HfZrO4 in Pc, Cu on Hf's site, net spin 3 μB at charge 0 and 2 μB at charge -1
functional: HISS
remark: the same atoms are lower as another defect; the spin is unsure; a lower electronic state was found; the host also self-traps holes; such values missed their lab check
vertical emission energy if radiative (hole capture at charge -1): 0.26 eV
vertical photoionization energy (hole release from charge 0): 2.85 eV

H-terminated Si(111) with one H per top-layer Si atom, etch step (*Si)GeHF2 → *SiF + GeHF(g) (GeHF leaving), 1.15 nm² surface cell
functional: r²SCAN+rVV10
remark: this method missed its lab check on desorption
reaction energy (to the separated products): 1.26 eV

dissociation of adsorbed SiBr$_{2}$ into SiBr* and Br* on Si-terminated t-MoSi$_{2}$(112) (tetragonal)
functional: harmonic transition-state theory on r²SCAN+rVV10//rev-vdW-DF2
remark: the same calculation in rev-vdW-DF2 missed its lab check on barriers
log10 of the forward rate constant in s⁻¹ (200 °C): 10.1
log10 of the forward rate constant in s⁻¹ (300 °C): 10.5
log10 of the forward rate constant in s⁻¹ (400 °C): 10.7
log10 of the reaction probability per collision from the gas (300 °C): 0.0

Sn interstitial inside the layer of free-standing monolayer 1T-SnSe$_{2}$
functional: r²SCAN+rVV10 with spin–orbit coupling
remark: a shallow level, mostly set by the cell's size; depends on the cell's size; the same atoms are lower as another defect; such values missed their lab check
transition level above valence band (+2/+1): 0.18 eV
transition level below conduction band (+2/+1): 0.90 eV
transition level relative to the vacuum level (+2/+1): -6.11 eV

TiBr adsorbed on Si-terminated TiSi(210) (axes b < c < a)
functional: rev-vdW-DF2
shortest bond from adsorbate Ti to surface Si: 2.43 Å
shortest bond from adsorbate Ti to surface Ti: 2.77 Å
shortest bond from adsorbate Br to surface Ti: 2.73 Å
Ti-Br bond length within the adsorbate: 2.50 Å

Yb-doped wurtzite GaN with Yb on 25% of cation sites, stress-free, Ga$_{36}$Yb$_{12}$N$_{48}$ SQS supercell, one configuration
functional: r²SCAN+rVV10
effective coordination number of Ga: 4.0
mean bond length of Ga: 1.962 Å
effective coordination number of Yb: 4.0
mean bond length of Yb: 2.184 Å
effective coordination number of N: 3.7
mean bond length of N: 1.994 Å

amorphous form of InGaZnO$_{4}$, O atom (neighbours Ga at 1.82 Å (which has 4 O), Zn at 1.96 Å (5 O), Zn at 1.98 Å (4 O)), lower-energy rearrangement of defect-free quenched sample 8, with a broadening of 1 eV, photon energies calibrated to the peak measured for ZnO
functional: r²SCAN with half a core hole
remark: not checked against measurements; a learned potential made the glass
peak cross-section of the O K-edge absorption (1st of 3 peaks): 0.93 Mb
peak cross-section of the O K-edge absorption (2nd of 3 peaks): 1.07 Mb
peak cross-section of the O K-edge absorption (3rd of 3 peaks): 0.61 Mb

pristine (010) facet of Pnma NiSi (smallest lattice constant b), C atom (bonded to 3 H and N; one of 6 alike) of intact adsorbed SiH(NMe2)3, θ = 0.89 nm⁻²
functional: r²SCAN ΔSCF on r²SCAN+rVV10 geometries
remark: not checked against measurements; the thin slab distorts; the surface is metastable, as it has a lower form; at best metastable, as a reacted form is lower
initial-state part of the C 1s shift (relative to C bonded to 3 H and N in gaseous SiH(NMe2)3, after adding the adsorbate-free surface's work function): 1.47 eV

gaseous TiClBr, name: bromochlorotitanium
functional: ωB97M-V//ωB97X-D3(BJ)
Ti 3d share of the orbital emptied by vertical ionization: 59 %
Ti 4s share of the orbital emptied by vertical ionization: 32 %
root-mean-square radius of the orbital emptied by vertical ionization: 1.4 Å

gas-phase reaction CH3C(CH2)NCH2 → CH2CCH2 + CH2NH
functional: PBE0-D3(BJ)
remark: not checked against measurements
reaction enthalpy at 298 K: 156.1 kJ/mol
reaction entropy at 298 K and 1 bar: 154 J/(mol K)

bare GaN(10-10) surface, reaction Mg (adatom) + Ga (top layer) → Mg (top layer) + Ga (adatom) (an adatom's exchange into the top layer), 1.32 nm² surface cell
functional: RPBE//r²SCAN+rVV10
remark: not checked against measurements
activation barrier: 0.66 eV
reverse barrier: 1.70 eV

freestanding ZrO$_{2}$ membrane with (211) faces and 5 cation layers, derived from the antipolar orthorhombic Pbca polymorph, Miller indices referred to a 10.1 × 5.3 × 5.1 Å cell, clean surface
functional: r²SCAN+rVV10
remark: not checked against measurements; the k-mesh can miss a band edge
ionisation energy (mean of both faces): 7.06 eV
electron affinity (mean of both faces): 3.06 eV
calculated band gap (counting any surface states): 4.00 eV

a-In–Ga–Zn–O with cation ratio In:Ga:Zn = 1:3:2, Ga atom (neighbours O at 1.87, 1.88 and 1.89 Å; nearest metal Zn at 2.90 Å; 1.75 Å from the defect) with the most spin in its sphere at an O vacancy (charge +1; the missing O was bonded to 2 Ga and 2 Zn; nearest metals Zn at 1.6 Å, Ga at 1.8 Å, Ga at 2.3 Å, Zn at 2.4 Å and Ga at 3.4 Å)
functional: DFT (r2SCAN)
remark: a learned potential made the glass; this form is never the stable one in HSE06
net s spin on the atom (in its PAW sphere): 0.114 electrons
net p spin on the atom (in its PAW sphere): 0.100 electrons
net d spin on the atom (in its PAW sphere): 0.006 electrons

near-interfacial nitrogen vacancy in the Al$_{2}$O$_{3}$/Al$_{0.25}$Ga$_{0.75}$N(0001) system, 6.1 Å deep in Al$_{0.25}$Ga$_{0.75}$N from interface 2, the N-polar (000-1) face of Al$_{0.25}$Ga$_{0.75}$N in contact with Al$_{2}$O$_{3}$, coordinated by 1 Al and 3 Ga
functional: hybrid DFT (HSE06)
remark: one site in one model
net spin moment (charge state +1): 0.00 μB
shortest distance across the vacancy, Ga-Ga (charge state +1): 3.13 Å

gaseous Ti(NH2NH)Cl3
functional: ωB97X-D3(BJ)
dipole moment: 5.88 D

RuI$_{2}$(ads) on Ru(0001)
functional: r²SCAN+rVV10//rev-vdW-DF2
remark: the same calculation in rev-vdW-DF2 missed its lab check
formation energy (against Ru(s), HI(g) and H2(g)): -3.63 eV